Calculated properties

Calculations on rhombohedral CdGd3O (R-3m) with HISS yield a highest spin magnetic moment among all atomic sites of 7.085 μ_B.